{"compound": "near-interface Si dangling bond with three O back-bonds at SiO2/Si-strained Si0.75Ge0.25(110)", "system": "4.3 Å into the amorphous SiO2 from interface 2, total charge 0, reaction: Si-H + HF → Si-F + H2", "method": "HISS", "remark": "one path at one site in one model; the products have a lower arrangement; not checked against measurements", "energy of the final state relative to the neutral passivated site alone and HF in the gas [eV]": -1.05}